Calculated properties

| compound | symmetry | theory | remark | energy relative to the composition-weighted average of B$_5$P$_2$AsSb$_2$ and B$_5$P$_2$AsBi$_2$ in their P1 forms [meV/atom] |
|---|---|---|---|---|
| B$_5$P$_2$AsBiSb | P1, No. 1 | rSCAN | doubtful: it includes the strain energy of another functional's geometry | 0.417 |